First-principles data

## TaZn<sub>2</sub> in No. 194, Li substitutional on Zn (6-fold site), substitution level 1/24
HSE06 hybrid DFT results
N(E) within ~0.4 eV of E<sub>F</sub>: 0.471 states/eV per atom

## Ti<sub>3</sub>Ni<sub>3</sub>Ge<sub>2</sub>Si in No. 189
optB86b-vdW results
N(E) within ~0.4 eV of E<sub>F</sub>: 0.735 states/eV per atom

## ZrTi<sub>2</sub>VSi<sub>8</sub> in No. 38, neutral vacant Si site (next to 8 Si, 2 Ti, 1 V and 1 Zr), 36-atom supercell
HISS results
N(E) within ~0.4 eV of E<sub>F</sub>: 0.223 states/eV per atom

## ZrNbAlC in No. 164
rev-vdW-DF2 results
N(E) within ~0.4 eV of E<sub>F</sub>: 0.388 states/eV per atom

## PdAu<sub>3</sub>In in No. 15, Hg substitutional on In, substitution level 1/6
r2SCAN+SOC results
N(E) within ~0.4 eV of E<sub>F</sub>: 0.293 states/eV per atom

## A15 trichromium silicide, Nb substitutional on Cr, substitution level 1/24
DFT-LDA results
N(E) within ~0.4 eV of E<sub>F</sub>: 0.688 states/eV per atom

## Sc4Pd2Al in R-3m
WC results
N(E) within ~0.4 eV of E<sub>F</sub>: 0.967 states/eV per atom

## LaNiO3 in R-3c
LDA+U results
N(E) within ~0.4 eV of E<sub>F</sub>: 0.260 states/eV per atom

## Sc<sub>3</sub>PtGa<sub>2</sub>Al<sub>3</sub> in No. 189, neutral Sc on the Al site, 27-atom supercell
DFT (PBEsol) results
remark: doubtful: the average over energy may be far from the value at the Fermi level itself, and can even change the other way
N(E) within ~0.4 eV of E<sub>F</sub>: 0.381 states/eV per atom

## CrB-type scandium monosilicide, Ir substitutional on Si, substitution level 1/14
r2SCAN+D3(BJ)-ATM results
N(E) within ~0.4 eV of E<sub>F</sub>: 0.540 states/eV per atom

## YScCu in No. 129, neutral Cu on the Sc site, 24-atom supercell
HSE06 hybrid DFT results
N(E) within ~0.4 eV of E<sub>F</sub>: 0.858 states/eV per atom

## Sc3InS in R-3m
DFT-LDA results
N(E) within ~0.4 eV of E<sub>F</sub>: 0.620 states/eV per atom

## MnCoPtZn in No. 216, neutral Mn on the Pt site, 32-atom supercell
r2SCAN+rVV10 results
N(E) within ~0.4 eV of E<sub>F</sub>: 0.586 states/eV per atom
spin polarization ratio near the Fermi energy: -33.94 %
total spin moment per cell: 45.15 Bohr magnetons
max. atomic spin moment m<sub>s</sub>: 3.851 Bohr magnetons

## TaMo<sub>3</sub>Se<sub>6</sub>Te<sub>2</sub> in No. 1
rev-vdW-DF2 results
N(E) within ~0.4 eV of E<sub>F</sub>: 0.381 states/eV per atom

## Nb<sub>4</sub>AlC<sub>3</sub> in No. 194
r2SCAN+SOC results
N(E) within ~0.4 eV of E<sub>F</sub>: 0.308 states/eV per atom

## Ba<sub>2</sub>Cu<sub>4</sub>GeSb<sub>3</sub> in No. 115, neutral Sb on the Cu site (site 1 of 3), 30-atom supercell
DFT (PBEsol) results
N(E) within ~0.4 eV of E<sub>F</sub>: 0.331 states/eV per atom

## MnAuCu<sub>6</sub> in No. 187, neutral vacant Cu site (site 1 of 2), 24-atom supercell
r2SCAN meta-GGA results
remark: not the ground state
N(E) within ~0.4 eV of E<sub>F</sub>: 0.361 states/eV per atom
spin polarization ratio near the Fermi energy: -12.84 %
total spin moment per cell: 12.78 Bohr magnetons
max. atomic spin moment m<sub>s</sub>: 4.177 Bohr magnetons

## Sr<sub>2</sub>Zn<sub>3</sub>Al<sub>4</sub>Si in No. 115, neutral Si self-interstitial, 30-atom supercell
DFT (PBEsol) results
N(E) within ~0.4 eV of E<sub>F</sub>: 0.328 states/eV per atom

## HfMoCr<sub>4</sub> in No. 216, neutral vacant Mo site, 24-atom supercell
AM05 results
N(E) within ~0.4 eV of E<sub>F</sub>: 0.993 states/eV per atom

## BaSr<sub>2</sub>Mg in No. 12, neutral C interstitial defect, 32-atom supercell
OFR2 results
N(E) within ~0.4 eV of E<sub>F</sub>: 1.167 states/eV per atom

## TaMo3Se8 in P-6m2
r2SCAN+D3(BJ) results
N(E) within ~0.4 eV of E<sub>F</sub>: 0.195 states/eV per atom

## SrLaY2Co in P2/m, Zr substituting for La, 1 in 6
r2SCAN+SOC results
N(E) within ~0.4 eV of E<sub>F</sub>: 1.081 states/eV per atom

## eta2-AlCu in C2/m, Hg substituting for Al (next to 5 Al and 6 Cu), 1 in 15
AM05 results
N(E) within ~0.4 eV of E<sub>F</sub>: 0.201 states/eV per atom

## RuRh<sub>4</sub>Pt<sub>7</sub> in No. 164, Cu substitutional on Pt (site 1 of 4), with 3.57% copper
r2SCAN meta-GGA results
N(E) within ~0.4 eV of E<sub>F</sub>: 1.424 states/eV per atom